Calculated properties

CAM-B3LYP predicts that a neutral Sc vacancy (site 2 of 3) in YSc6InN8 (yttrium scandium indium nitride) (P4/mmm) (calculated in a cell of 32 atoms) (remark: doubtful: the moment doesn't fit the electron count, so bands are partly filled on this k-mesh) has a computed widest gap near the Fermi level of 1.249 eV, a computed gap between filled and empty levels of 0.000 eV, a net spin moment of the cell of 0.750 μB and a largest spin moment on one atom of 0.186 μB.

r²SCAN gives a neutral I vacancy (next to 1 I and 3 Sr) in SrI4 (strontium iodide) (P-1) (calculated in a cell of 30 atoms) a net spin moment of the cell of 1 μB and a largest spin moment on one atom of 0.441 μB.

HSE06 predicts that Se substituting for O in zirconium orthosilicate (I41/amd) (on 1 of 32 sublattice sites) has a substitution energy of 6.89 eV.

OFR2 predicts that a (100)-oriented surface of Nb2W2Mo3 intermetallic (C2/m) (thickness t = 14.9 Å) has a density of states within about 0.2 eV of the Fermi level of 0.702 states/eV per atom.